DFT results

- TiBr4/C54-TiSi2(111) (Si termination, I precoverage 5.9 nm⁻²), in-plane cell area 1.36 nm²: optB88-vdW//rev-vdW-DF2 (remark: the same calculation in rev-vdW-DF2 missed its lab check on clean surfaces; the layer has a lower arrangement that the search missed) E_ads (negative if bound) -0.69 eV
- atomic Br adsorbed on Si-terminated tetragonal WSi2(112) precovered with 6.4 Br per nm², in-plane cell area 1.24 nm²: RPBE//rev-vdW-DF2 (remark: the same calculation in rev-vdW-DF2 missed its lab check on clean surfaces; the surface itself rearranges; the layer rearranges into a higher form than its reference, and a lower one may exist; the layer has a lower arrangement that the search missed) E_ads (negative if bound) -1.80 eV, coverage-induced change in adsorption energy from the clean surface (positive if weaker) 1.12 eV
- Rh(100) with adsorbed BH3: RPBE//rev-vdW-DF2 (remark: the same calculation in rev-vdW-DF2 missed its lab check) E_ads (negative if bound) -2.22 eV
- atom of chlorine bound to the silicon-terminated (110) face of Mo3Si already covered with 5.9 iodine atoms per square nanometer, in-plane cell area 1.35 nm²: r²SCAN+rVV10//rev-vdW-DF2 (remark: the same calculation in rev-vdW-DF2 missed its lab check on clean surfaces) E_ads (negative if bound) -2.45 eV, coverage-induced change in adsorption energy from the clean surface (positive if weaker) 0.90 eV
- SiH(NMe2)3 adsorbed on aminated monoclinic HfO2(001), with 3.8 bridging NH2 and 3.8 bridging OH per nm², molecular adsorbate, areal density 0.95 nm⁻²: r²SCAN+rVV10 (remark: not checked against measurements; the surface is metastable, as it has a lower form) adsorption energy E_ads (negative = exothermic) -0.90 eV
- surface species Al(C2H5)2(pentane-2,4-dionato) on aluminum/ruthenium-terminated RuAl(110), acac: acetylacetonate: r²SCAN+rVV10//rev-vdW-DF2 (remark: the same calculation in rev-vdW-DF2 missed its lab check; the slab's lower magnetic state isn't used) E_ads (negative if bound) -2.81 eV, formation energy relative to Al(s), CH4(g), H2O(g) and H2(g) 4.33 eV
- SiH(NMe2)3 adsorbed on Si0.5Ge0.5(100), with OH on each dimer's Si and H on its Ge, on alternate sides of the row, molecular adsorbate, areal density 0.82 nm⁻²: HSE06-D3//r²SCAN+rVV10 (remark: not checked against measurements; one random arrangement of the alloy) adsorption energy E_ads (negative = exothermic) -0.93 eV
- H2 adsorbed on Si-terminated NiSi2(111) precovered with 13.0 Ni per nm², 1.15 nm² cell: rev-vdW-DF2 (remark: this method missed its lab check on clean surfaces) E_ads (negative if bound) -0.51 eV
- SiF3I adsorbed on Si-terminated Mo5Si3(110): RPBE//rev-vdW-DF2 (remark: the same calculation in rev-vdW-DF2 missed its lab check) E_ads (negative if bound) 0.49 eV, energy of formation from HF(g), SiH4(g), HI(g) and H2(g) -3.49 eV
- Al(CH3)3 adsorbed on the (10-11) facet of Ni2Al3 with Al as the terminating layer: RPBE//rev-vdW-DF2 (remark: the same calculation in rev-vdW-DF2 missed its lab check; some starts fell apart, so it may be short-lived) E_ads (negative if bound) -0.38 eV, E_form (ref. Al(s), CH4(g), H2(g)) 1.73 eV
- atomic N adsorbed on β-Si3N4(0001) with 6.0 Si-H and 6.0 NH per nm², surface concentration 0.67E14 cm-2: ωB97M-V//r²SCAN+rVV10 (remark: not checked against measurements; at best metastable, as a reacted form is lower in r2SCAN+rVV10; a bond of the surface opens) adsorption energy E_ads (negative = exothermic) -1.70 eV, E_ads (vs. ½ N2) 3.31 eV
- GaMe3 adsorbed on α-cristobalite SiO2(101) with 4.9 NH2 per nm², molecular adsorbate, areal density 0.61 nm⁻²: HSE06-D3//r²SCAN+rVV10 (remark: not checked against measurements; the surface is metastable, as it has a lower form) adsorption energy E_ads (negative = exothermic) -1.18 eV
- adsorbed AlI3 on the aluminum-terminated (110) surface of Al3Ta already bearing 8.6 CH3O per square nanometer, in-plane cell area 1.4 nm²: RPBE//rev-vdW-DF2 (remark: the same calculation in rev-vdW-DF2 missed its lab check on clean surfaces; an adsorbed state may be short-lived; the layer has a lower arrangement that the search missed) E_ads (negative if bound) 0.19 eV
- atomic Cl adsorbed on Co/Si-terminated CoSi(100) precovered with 0.6 iPr-dad per nm², 1.56 nm² cell, iPr-dad: 1,4-diisopropyl-1,4-diazabutadiene: rev-vdW-DF2 (remark: this method missed its lab check on clean surfaces) E_ads (negative if bound) -3.61 eV
- AlBr3 at Al-terminated ZrAl3(110) (D0₂₃ phase): RPBE//rev-vdW-DF2 (remark: the same calculation in rev-vdW-DF2 missed its lab check) E_ads (negative if bound) -1.45 eV, E_form (ref. Al(s), HBr(g), H2(g)) -4.36 eV
- N2 adsorbed on Si-terminated NbSi2(10-12) precovered with 5.9 N per nm², in-plane cell area 1.53 nm²: RPBE//rev-vdW-DF2 (remark: the same calculation in rev-vdW-DF2 missed its lab check on clean surfaces; the surface itself rearranges; the layer rearranges into a lower form than its reference) E_ads (negative if bound) 0.64 eV, coverage-induced change in adsorption energy from the clean surface (positive if weaker) 0.68 eV
- GeH4 adsorbed on the hydroxylated bixbyite In2O3 (111) surface (3.4 bridging OH nm⁻²), molecular adsorbate, areal density 0.56 nm⁻²: ωB97M-V//r²SCAN+rVV10 (remark: not checked against measurements) adsorption energy E_ads (negative = exothermic) -0.42 eV
- NF3 adsorbed on hydroxylated wurtzite ZnO(0001), with 5.6 bridging OH per nm², coverage 0.92 per nm², intact: r²SCAN+rVV10 (remark: not checked against measurements; the slab has an unscreened polarization field; at best metastable, as a reacted form is lower in r2SCAN+rVV10) adsorption energy E_ads (negative = exothermic) -0.33 eV
- Ir(acac)(CO)2 adsorbed on the Ir(100) surface, acac: acetylacetonate: optB88-vdW//rev-vdW-DF2 (remark: the same calculation in rev-vdW-DF2 missed its lab check) E_ads (negative if bound) -3.37 eV, formation energy relative to Ir(s), CH4(g), H2O(g) and H2(g) 5.94 eV
- SiH3CH3 adsorbed on Si-terminated MnP-type RhSi(011) (axes b < a < c) precovered with 8.8 CH3 per nm², in-plane cell area 1.58 nm²: rev-vdW-DF2 (remark: this method missed its lab check on clean surfaces; the layer rearranges into a lower form than its reference; the search may have missed a lower arrangement of the layer) E_ads (negative if bound) -0.24 eV
- SiH2(NHtBu)2 adsorbed on hydroxylated β-Ga2O3(010), with 5.8 terminal OH and 5.8 bridging OH per nm², coverage 0.49 per nm², intact: rev-vdW-DF2//r²SCAN+rVV10 (remark: not checked against measurements) adsorption energy E_ads (negative = exothermic) -0.95 eV
- acetic acid adsorbed on chlorinated α-Al2O3(0001), with 5.1 terminal Cl and 5.1 bridging OH per nm², coverage 0.73 per nm², intact: RPBE-D3//r²SCAN+rVV10 (remark: not checked against measurements) adsorption energy E_ads (negative = exothermic) -0.76 eV
- Sc(acac)3 adsorbed on Al/Sc-terminated Al3Sc(111) precovered with 2.5 CH3CH(CH2)CH3 per nm², 2.03 nm² cell, acac: acetylacetonate: rev-vdW-DF2 (remark: this method missed its lab check on clean surfaces) E_ads (negative if bound) -2.35 eV, coverage-induced change in adsorption energy from the clean surface (positive if weaker) 0.57 eV
- adsorbed SiF4 on clean GaAs(110), molecular adsorbate, areal density 0.74 nm⁻²: ωB97M-V//r²SCAN+rVV10 (remark: the same calculation in r2SCAN+rVV10 missed its lab check) adsorption energy E_ads (negative = exothermic) -0.41 eV